DFT results

gallium monoarsenide, Ag(Ga), charge -1, spin 1/2, about C1 symmetry, nucleus: As with 4 Ga at 2.46 to 2.47 Å, 3.96 Å from the atom with the most spin / HSE06 hybrid DFT (remark: sensitive to the k-mesh; the isotropic part lacks core polarization; in a test radical the isotropic part was over 25% off the all-electron value) / ⁷⁵As A-tensor principal value closest to zero 7.32 MHz / intermediate-magnitude principal value of the ⁷⁵As hyperfine tensor 8.23 MHz / principal HFCC A(⁷⁵As), greatest in magnitude 59.5 MHz